r2SCAN+rVV10 run on RbGaGe₄Se₁₀ (I4̄) finished: ΔE_f = -0.47 eV atom⁻¹
r2SCAN+rVV10 run on LiBiTeI2 (P3m1) finished: modulus of rigidity (G) = 8 GPa, elastic modulus = 20 GPa
DFT-r2SCAN run on TiNb3Al8 (I4/mmm) finished: B_0 = 136 GPa
r2SCAN+rVV10 run on SnTe (tin monotelluride) (Ama2) finished: ΔE_f = -0.26 eV atom⁻¹; vs measured: SnTe (cubic, Fm-3m): formation enthalpy -61 kJ/mol, or -0.316 eV/atom
DFT-r2SCAN run on Y2CuAl3 (P63/mmc) finished: ΔE_f = -0.50 eV atom⁻¹
r2SCAN+rVV10 run on BaThAl (R3̄m) finished: modulus of rigidity (G) = 13 GPa, elastic modulus = 33 GPa
HSE06, as a correction to r2SCAN+rVV10 run on LiBaTeI (P-3m1), (0001) surface, against: InP finished: IP_HSE06 = 6.66 eV, E_vac − E_C (HSE06) = 3.29 eV
r2SCAN+rVV10 run on Gd₃NTe₃(001) slab (Cmce) finished: surface formation energy = 0.54 J/m2
DFT-r2SCAN run on Ba₂TaNbO₅N (P4/nmm) finished: ΔE_f = -2.89 eV atom⁻¹
DFT-HSE06 run on La₃Mg₂Be₄P₃N₁₂ (C2) finished: calculated E_gap = 3.72 eV
HSE06+D3 run on W₄Sb₃As₃Se₈ (P3) finished: volume per atom = 23.1 Å3/atom
r2SCANh run on Ag₁₆Cd₇PdGe₈S₃₂ (P1) finished: crystallographic density D_x = 4.82 g/cm³, decomposition energy (negative if stable) = 19 meV atom⁻¹
DFT-r2SCAN run on TiRu₂OsAl₂ (Cmmm) finished: magnetization M = 0.00 μ_B/atom
DFT-r2SCAN run on Rb2MnGaN4 (P2/c) finished: volume per atom = 18.8 Å3/atom
DFT-HSE06 run on CaAgAsO₄ (Cmcm) finished: calculated minimum direct band gap = 4.14 eV, crystallographic density D_x = 4.85 g/cm³
r2SCAN+rVV10 run on Sc₂In₂C (P3̄m1) finished: magnetization M = 0.00 μ_B/atom
r2SCAN+rVV10 run on In₇AsP₆ (R3) finished: crystallographic density D_x = 4.89 g/cm³, decomposition energy (negative if stable) = 1 meV atom⁻¹, cohesive energy = 3.41 eV atom⁻¹
DFT-r2SCAN run on SrMg₅Sn₃N₈ (P1), helium in an interstitial position (Heᵢ) finished: Δμ_tot of the cell upon incorporation of a single He atom = 0.00 Bohr magnetons
r2SCAN+U run on LuWO4 (P2/c), (010) surface finished: E_ads(H) on an anion = -0.22 eV
DFT-r2SCAN run on Mn₃Ga₇ (C2/m) finished: maximum magnetic moment on an individual atom = 3.40 Bohr magnetons, net magnetization = 0.22 T, magnitude of the spin polarization at the Fermi level = 9 %
DFT-r2SCAN run on Ti26Ta3Nb3N32 (R32) finished: modulus of rigidity (G) = 193 GPa, elastic modulus = 478 GPa
r2SCAN+U run on Bi2Mg7O10 (P21) finished: ΔE_f = -2.57 eV atom⁻¹
DFT-r2SCAN run on Mg₂OTe (P4/nmm) finished: magnetization M = 0.00 μ_B/atom
DFT-r2SCAN run on Cs₂CuGaP₂ (P4₂/m) finished: modulus of rigidity (G) = 10 GPa, elastic modulus = 28 GPa
DFT-HSE06 run on Ti₇Sn₃O₂₀ (Cmmm) finished: magnetization M = 0.00 μ_B/atom
DFT-r2SCAN run on Cs₄Na₂Gd₂H₃F₉ (Pm3̄m) finished: volume per atom = 19.0 Å3/atom
DFT-PBEsol run on W₃MoN₆ (P6₃/mcm), face: (0 0 1), rich: N finished: surface formation energy of the most stable termination of the (001) facet at the upper limit of the nitrogen chemical potential = 1.90 J/m2
r2SCAN+rVV10 run on P₄O₆ (tetraphosphorus hexaoxide) (P2₁/m), (102̄) slab finished: surface formation energy = 0.12 J/m2
HSE06 with spin-orbit coupling run on CsKNaBP2 (P4/nmm) finished: calculated E_gap = 2.63 eV
r2SCAN+U+rVV10 run on PbTi₃(P₂O₇)₄ (R3) finished: ΔE_f = -2.52 eV atom⁻¹
DFT-r2SCAN run on AgZn₆AlTe₂S₆ (Pmn2₁) finished: crystallographic density D_x = 4.57 g/cm³, decomposition energy (negative if stable) = 42 meV atom⁻¹
r2SCAN+rVV10 run on Cs₂SiCl₄ (Pnma) finished: volume per atom = 33.5 Å3/atom